Calculated properties

formula, symmetry, case, functional, remark, result, experiment
C3Sn2Zn2, "R3m, rhombohedral", -, GGA-PBEsol, -, density of states within about 0.2 eV of the Fermi level 0.146 states/eV per atom, -
rock-salt ZnTe, Fm-3m, -, GGA-PBE, -, density of states within about 0.2 eV of the Fermi level 0.512 states/eV per atom; mean Fermi velocity 6.116 10⁵ m/s, -
CoGePtSi, "Pmm2, orthorhombic", -, WC, -, density of states within about 0.2 eV of the Fermi level 0.587 states/eV per atom; mean Fermi velocity 2.995 10⁵ m/s; largest spin moment on one atom 0.263 μB, -
N3Ti2Zr, "I4/mmm, tetragonal", -, GGA-PBEsol, -, density of states within about 0.2 eV of the Fermi level 0.371 states/eV per atom, -
CrHf4N5, "I4/m, tetragonal", -, MS2, "doubtful: the cells may be in different spin or electronic states, so their differences needn't come from the stated change", density of states within about 0.2 eV of the Fermi level 0.328 states/eV per atom; spin polarisation near the Fermi level -2.74 %; largest spin moment on one atom 1.983 μB, -
LaAgSb2, P4/nmm, +2.4% biaxial strain in the (100) plane, DFT-LDA, -, density of states within about 0.2 eV of the Fermi level 0.225 states/eV per atom, -
CuZr, "R-3m, rhombohedral", -, DFT-LDA, -, density of states within about 0.2 eV of the Fermi level 1.047 states/eV per atom; mean Fermi velocity 4.006 10⁵ m/s, -
Co3Si5Zn, "P3m1, trigonal", under biaxial strain of +2.4% in the (0001) plane, GGA-PBE, doubtful, density of states within about 0.2 eV of the Fermi level 0.530 states/eV per atom; energy relative to the unstrained cell 10.45 meV/atom, -
AsCdClPb, "P3m1, trigonal", under 3 GPa, DFT-LDA, -, density of states within about 0.2 eV of the Fermi level 0.203 states/eV per atom, -
Co2Ag2In3Al3, Pm, "-4.5% biaxial strain in the (001) plane, other dimensions held", vdW-DF-C09, doubtful, density of states within about 0.2 eV of the Fermi level 0.304 states/eV per atom; energy relative to the unstrained cell 61.26 meV/atom, -
Sc2TaSbN4, P-6m2, -, PW91, -, density of states within about 0.2 eV of the Fermi level 0.220 states/eV per atom, -
Hf2S3Se3Ta, "P3m1, trigonal", under biaxial strain of -1.2% in the (0001) plane, PBE+D3(BJ), -, "density of states within about 0.2 eV of the Fermi level 0.285 states/eV per atom; energy relative to the unstrained cell 3.568 meV/atom; mean in-plane stress, positive in tension -2.004 GPa", -
Cd3PSb, "Pmm2, orthorhombic", -, MS2, -, density of states within about 0.2 eV of the Fermi level 0.170 states/eV per atom, -
GeSn, "P2, monoclinic", -, AM05, -, density of states within about 0.2 eV of the Fermi level 0.426 states/eV per atom, -
Al, -, under 16 GPa, revTPSS, -, density of states within about 0.2 eV of the Fermi level 0.339 states/eV per atom; mean Fermi velocity 14.76 10⁵ m/s, -
Al4Co, "Ccce, orthorhombic", -, GGA-PBE, -, density of states within about 0.2 eV of the Fermi level 0.663 states/eV per atom, -
TaNiAl2, I-4m2, +3% uniaxial strain along [110], PW91, -, density of states within about 0.2 eV of the Fermi level 0.751 states/eV per atom; mean Fermi velocity 3.097 10⁵ m/s, -
FeNi, "Pm-3m, cubic", -, GGA-PBE, -, density of states within about 0.2 eV of the Fermi level 1.547 states/eV per atom; mean Fermi velocity 2.682 10⁵ m/s; spin polarisation near the Fermi level -78.73 %; largest spin moment on one atom 2.715 μB, "Fe0.5Ni0.5 (alloy, Fm-3m): ordered moment 2.6 μB (for Fe, neutron diffraction and magnetometry)"
Al2In, "I4/mmm, tetragonal", under 4 GPa, r²SCAN+rVV10, -, density of states within about 0.2 eV of the Fermi level 0.397 states/eV per atom, -
Fe2Pt3PdNi2, Pmm2, "-2.4% uniaxial strain along [001], other dimensions held", GGA-PBE, -, density of states within about 0.2 eV of the Fermi level 0.876 states/eV per atom; spin polarisation near the Fermi level -51.43 %; largest spin moment on one atom 3.099 μB, -
Co6TaW, "P-6m2, hexagonal", -, rSCAN, -, density of states within about 0.2 eV of the Fermi level 0.871 states/eV per atom, -
Pd3CoB4, Pm, on the lattice of Fe3CoB4, GGA-PBEsol, -, density of states within about 0.2 eV of the Fermi level 0.412 states/eV per atom, -
C4NbZr3, "R-3m, rhombohedral", under biaxial strain of -1% in the (0001) plane, revTPSS, -, density of states within about 0.2 eV of the Fermi level 0.266 states/eV per atom, -
Hf4ZrN5, R-3m, +3% biaxial strain in the (010) plane, r²SCAN, -, density of states within about 0.2 eV of the Fermi level 0.298 states/eV per atom, -
NiAs-type MnSb, -, -, optB88-vdW, -, density of states within about 0.2 eV of the Fermi level 0.731 states/eV per atom; mean Fermi velocity 3.890 10⁵ m/s; spin polarisation near the Fermi level -22.55 %; largest spin moment on one atom 3.117 μB, "ordered moment 3.3 μB (powder, for Mn, 293 K, form factor extrapolated to H = 0, neutron diffraction)"
Co2MnPb2Ru, "P-3m1, trigonal", "+1.5% uniaxial deformation along [1-100], cell otherwise fixed", GGA-PBEsol, -, density of states within about 0.2 eV of the Fermi level 0.593 states/eV per atom; spin polarisation near the Fermi level 18.54 %; largest spin moment on one atom 3.526 μB, -
FeIr3, Pm-3m, -, vdW-DF-cx, not the ground state, density of states within about 0.2 eV of the Fermi level 1.413 states/eV per atom; spin polarisation near the Fermi level 28.47 %; largest spin moment on one atom 2.442 μB, -
La2NiSb4Zn, "P-4m2, tetragonal", under 4 GPa, LAK, -, density of states within about 0.2 eV of the Fermi level 0.298 states/eV per atom, -
Te, Pm-3m, "+1.5% biaxial strain in the (110) plane, other dimensions held", GGA-PBE, -, "density of states within about 0.2 eV of the Fermi level 0.611 states/eV per atom; energy relative to the unstrained cell 5.275 meV/atom; mean in-plane stress, positive in tension 1.548 GPa", -
TaTiRu2Rh2Co2, Pmmm, "+2.4% biaxial strain in the (001) plane, other dimensions held", GGA-PBEsol, -, "density of states within about 0.2 eV of the Fermi level 1.093 states/eV per atom; energy relative to the unstrained cell 26.02 meV/atom; mean in-plane stress, positive in tension 12.91 GPa", -
C49 Si2Ti, -, under biaxial strain of +0.75% in the (001) plane, GGA-PBE, "doubtful: the average over energy may be far from the value at the Fermi level itself, and can even change the other way", density of states within about 0.2 eV of the Fermi level 0.266 states/eV per atom, -
CdPbSeTe, "Amm2, orthorhombic", under 2 GPa, GGA-PBEsol, -, density of states within about 0.2 eV of the Fermi level 0.127 states/eV per atom, -